Simulation summary

Compound, Space group, System, Functional, Quadrupole coupling constant CQ(²⁷Al) [MHz], Spin density integrated over the atom's Voronoi cell [electrons]
α-aluminum oxide, R-3c, "Mo on the Al site, charge 0, spin 3/2, about C3 symmetry, nucleus: Al with 6 O at 1.84 to 1.98 Å, 3.53 Å from the atom with the most spin, mean of 3 alike", DD-PBE0 on HSE06 geometries, 2.28, 0.003
AlN (aluminum nitride), -, "Y on the Al site complexed with Sc on the Al site, charge -1, spin 1/2, about C1 symmetry, nucleus: Al with 4 N at 1.83 to 1.91 Å, 3.13 Å from the atom with the most spin", r2SCAN on HSE06 geometries, 3.65, 0.007